First-principles data

Crystal; Space group; Case; Functional; Defect formation enthalpy ΔH_f [eV]
Mo₂NbTi; F4̄3m; neutral niobium on the titanium site (Nb_Ti), supercell size: 32 atoms, reference: pure elements; r²SCAN+SOC; -0.16
AgInSr₆; C2/m; neutral interstitial hydrogen atom (Hᵢ), supercell size: 32 atoms, reference: pure elements; DFT (r2SCAN); -0.77